Computed values

rupture of the Si–N bond of Si(NHSiH3)(NH2)2-NH2 (a molecular model of silicon nitride) by the OH⁻ anion together with the N(CH3)4⁺ cation in water, 3 further explicit waters, etchant at 1 mol/L, its parts already together, associative path / LC-ωPBE-D3(BJ)/SMD//B3LYP-D4 (remark: this method missed its lab check) / Gibbs energy of the reactant complex relative to the separated reactants (25 °C): 17.9 kJ/mol / Gibbs energy of the first transition state relative to the separated reactants (Si-O forms, 25 °C): 69.3 kJ/mol / Gibbs energy of the first intermediate relative to the separated reactants (adduct, 25 °C): 36.3 kJ/mol / Gibbs energy of the second intermediate relative to the separated reactants (adduct, 25 °C): 14.5 kJ/mol / Gibbs energy of the third intermediate relative to the separated reactants (adduct, 25 °C): 19.9 kJ/mol / Gibbs energy of the product complex relative to the separated reactants (25 °C): -41.5 kJ/mol
the aqueous cleavage of the Si-Cl bond of Si(SiH3)3-Cl (a cluster model of silicon after a halogen's etch) by HF2⁻, no further explicit waters, etchant at 1 mol/L, associative path / LC-ωPBE-D3(BJ)/SMD//B3LYP-D4 (remark: this method missed its lab check; with so few waters the separated reactants lie too high, so the etchant seems too reactive) / Gibbs energy of the reactant complex relative to the separated reactants (25 °C): 30.6 kJ/mol / Gibbs energy of the intermediate relative to the separated reactants (adduct, 25 °C): -4.6 kJ/mol / Gibbs energy of the product complex relative to the separated reactants (25 °C): -20.1 kJ/mol